First-principles data

When a two-dimensional crystal of tetragonal Al1 I2 Pd5 (No. 139) (1 monolayer) is calculated with PBE+D3(BJ) (remark: doubtful), the density of states within about 0.2 eV of the Fermi level is 0.455 states/eV per atom.

When the (100) surface plane of β-tin-type InSb (11.6 Å thin film) is calculated with PBEsol+D3(BJ), the density of states within about 0.2 eV of the Fermi level is 0.403 states/eV per atom.